{"compound": "B3-type Zn0.67Mg0.33O:Zr with cation-site occupancies of 4.17% Zr and 4.17% compensating vacancies", "system": "stress-free, Zn28Mg16Zr2O48 SQS supercell, one configuration", "method": "r2SCAN+rVV10", "effective coordination of Zn atoms": 3.9, "mean bond length around Zn [Å]": 1.968, "effective coordination of Mg atoms": 4.0, "mean bond length around Mg [Å]": 1.956, "effective coordination of Zr atoms": 4.3, "mean bond length around Zr [Å]": 2.029}
{"compound": "zinc blende ZnO with La on 12.5% of the cation sites and compensating vacancies on 6.25% of the cation sites", "system": "stress-free, one quasi-random Zn39La6O48 cell", "method": "r2SCAN+rVV10", "effective coordination of Zn atoms": 4.0, "mean bond length around Zn [Å]": 1.972, "effective coordination of La atoms": 4.6, "mean bond length around La [Å]": 2.360, "effective coordination of O atoms": 3.5, "mean bond length around O [Å]": 1.987}